Calculated properties

Crystal & Space group & System & Functional & Result \\
\hline
Ca$_{2}$Pd$_{2}$Ag & Immm & (100) surface plane, 8.9 Å slab & OFR2 & E$_{vac}$ − E$_{F}$ 3.27 eV \\
Co$_{2}$PtNiCu$_{4}$ & P3m1 & (11$\bar{2}$0) surface plane, 3.8 Å slab & r²SCAN & net spin moment 0.63 μB per atom \\
TiNbCAs & P$\bar{6}$m2 & - & GGA-PBEsol & average DOS within approximately ±0.4 eV of the Fermi level 0.359 states/eV per atom \\
CdSnBi2 & I-42d & (110) surface, 4.7 Å film & HSE & IP 4.88 eV \\